Compound & Space group & Case & Method & Remark & Result \\
\hline
Σ3 (221̄)//(001) asymmetric [11̄0] tilt boundary of a rock-salt MgO bicrystal & - & - & HSE & not checked against measurements & excess energy of the grain boundary per unit area 2.361 J/m² \\
aqueous cleavage of the Si-O bond of Si(OSiH3)2(SiH3)-OSiH3 (a cluster model of silicon's native oxide) by F⁻ & - & associative attack at 1 molar etchant, with 3 more water molecules included explicitly & PBE0-D3(BJ)/SMD//B3LYP-D4 & this method missed its lab check; the change with temperature is unreliable & decadic logarithm of the Eyring–Polanyi rate per bond in s⁻¹ at 80 °C with etchant at 1 mol dm⁻³ -0.1 \\
amorphous InGaZnO₄ generated with a cooling rate of 270 K/ps & - & O atom (bonded to 2 In and 1 Ga; 2.19 Å from the defect) at an O vacancy (charge 0; the missing O was bonded to 1 In and 2 Ga; nearest metals Ga at 1.7 Å, In at 2.0 Å, Ga at 2.1 Å, Ga at 3.0 Å and Zn at 3.3 Å) & LAK on r2SCAN geometries & such values missed their lab check; a learned potential made the glass & C_Q(¹⁷O) 3.82 MHz \\
elementary step Mo(CO)₅* + * → Mo(CO)₄* + CO* on Mo(110) & - & - & rev-vdW-DF2 & the barrier may be too low, as DFT didn't follow the whole path & Mo–C distance in the transition state, breaking bond 2.74 Å; ν_imag of the transition state (magnitude, slab frozen) 109 cm⁻¹; Bader charge on the adsorbate in the transition state (net) -3.48 e; ΔZPE‡ (forward) -0.01 eV \\
MgF₂ (bulk) & P42/mnm & etch reaction MgF2(s) + DME(g) → MgF2(DME)(g) (DME = 1,2-dimethoxyethane) & RPBE//r2SCAN+rVV10 & only r2SCAN+rVV10 has a lab check's verdict & ΔE_rxn per atom removed (overall reaction) 1.85 eV \\
Ti(NH₂)(HI)I₃(ads) → Ti(NH₂)I₃(ads) + HI(ads) on mixed-terminated (N/Ti) TiN(100) & - & - & harmonic transition-state theory on optB88-vdW//rev-vdW-DF2 & the same calculation in rev-vdW-DF2 missed its lab check on barriers; a pose with a barely broken bond is lower; the path may rise further; only an estimate, as no saddle converged & base-10 logarithm of the forward reaction rate constant in s⁻¹ at 200 °C 12.2; base-10 logarithm of the forward reaction rate constant in s⁻¹ at 300 °C 12.2; base-10 logarithm of the forward reaction rate constant in s⁻¹ at 400 °C 12.2 \\
dimerized Si₀.₅Ge₀.₅(100)-(2×1) with all dimer atoms singly capped by hydrogen & - & etch step (*Si)GeH3 + *Si-H → *Si + *Si + GeH4(g) (GeH4 leaving, with a neighbour's H; once the site has reacted with 2 H2), initial d(Ge-H) = 1.53, 1.53, 1.54 Å and d(Ge-Si) = 2.39 Å at the reacting Ge, 2.39 Å bond broken, cell area 1.22 nm² & RPBE//r2SCAN+rVV10 & r2SCAN+rVV10 missed its lab check on barriers; one random arrangement of the alloy & reaction barrier 1.88 eV \\
hydroxylated m-HfO₂(1̄11) with 2.3 terminal and 2.3 bridging OH groups per nm² & - & band of the Hf-O stretch of OH bonded to Hf (mixed with the torsion of OH bonded to Hf; one mode per cell) at the reacting site before the step O-H* + SiMe3Cl → O-SiMe3* + HCl, simulation cell of 1.3 nm² & r2SCAN+rVV10 & such values missed their lab check in r2SCAN+rVV10 & ω_harm 536 cm⁻¹ \\
dissociative electron ionisation of an isolated MnCl₃ molecule giving neutral MnCl₂, Cl⁺ and 2 outgoing electrons & - & - & PBE0-D3(BJ)//ωB97X-D3(BJ) & not checked against measurements & thermochemical threshold at 0 K 14.71 eV \\
rock-salt ZrN & Fm-3m & - & RPBE + Boltzmann transport & the same calculation in r2SCAN missed its lab check; the phonons aren't converged & ρ_ph(295 K) 13.9 μΩ·cm; ρ_ph(373 K) 18.6 μΩ·cm; ρ_ph(673 K) 35.8 μΩ·cm \\
In-doped Cu Σ5 (210)[001] symmetric tilt grain boundary (fcc) & - & solute coverage of one atom per 0.86 nm² & RPBE & the same calculation in r2SCAN missed its lab check & segregation energy at the preferred site with respect to the substitutional position in bulk Cu (negative = exothermic) -0.72 eV \\
Hf(NMe2)4* on bare Ti(0001) & - & coverage 0.84 per nm², reacted: split into HfC8H23N4 (on Ti) and H (on Ti), 3 C-H bonds opened and 2 Hf-H bonds formed & rev-vdW-DF2 & the same calculation in r2SCAN+rVV10 missed its lab check; the program warned about an electronic state; other products may be lower & adsorption energy of the reacted state relative to the gas-phase molecule (negative if exothermic) -6.38 eV \\